B2GP-PLYP-D3(BJ)//ωB97X-D3(BJ) predicts that the gas-phase electron-impact dissociative ionization e + GeOCl₂ → GeCl₂⁺ + O + 2e (remark: not checked against measurements) has a thermodynamic energy threshold E_thr at 0 K of 13.43 eV.
B2GP-PLYP-D3(BJ)//ωB97X-D3(BJ) predicts that the gas-phase dissociative ionization e⁻ + ZnEt2(py) → ZnEt(py)⁺ + C2H5 + 2 e⁻ (py: pyridine) (remark: not checked against measurements) has a thermodynamic energy threshold E_thr at 0 K of 7.29 eV.
PBE0-D3(BJ)//ωB97X-D3(BJ) gives electron-impact cracking of CF₃CF=CHF gas to H⁺ + CF₃CFCF + 2e⁻ (parent molecule: (Z)-1,2,3,3,3-pentafluoropropene) a thermodynamic energy threshold E_thr at 0 K of 18.43 eV.
CCSD(T)//ωB97X-D3(BJ) gives the gas-phase reaction e + ZrI₂ → ZrI + I⁺ + 2e (remark: not checked against measurements; includes a large, rough spin-orbit shift; a ground state's spin is unsure) a thermodynamic energy threshold E_thr at 0 K of 14.22 eV.
B2GP-PLYP-D3(BJ)//ωB97X-D3(BJ) predicts that the gas-phase dissociative electron attachment e⁻ + Me-amd → CH3NC(CH3)N + CH3⁻ (parent molecule: the neutral radical of the N,N'-dimethylacetamidinato ligand) (remark: not checked against measurements) has a thermodynamic energy threshold E_thr at 0 K of 3.12 eV.
r2SCAN-D4//ωB97X-D3(BJ) gives the electron-induced heterolytic cleavage AlCl₂(OSiH₃) → AlCl(OSiH₃)⁺ + Cl⁻ in the gas phase (remark: not checked against measurements) a thermodynamic energy threshold E_thr at 0 K of 8.95 eV.
CCSD(T)//ωB97X-D3(BJ) gives the gas-phase electron-impact dissociative ionization e + Mo(NH₂)₄ → Mo(NH₂)₃⁺ + NH₂ + 2e (remark: not checked against measurements) a thermodynamic energy threshold E_thr at 0 K of 9.73 eV.
PBE0-D3(BJ)//ωB97X-D3(BJ) gives dissociative electron attachment to gas-phase WOBr₄ yielding WBr₄⁻ + O (remark: not checked against measurements) a thermodynamic energy threshold E_thr at 0 K of 3.48 eV.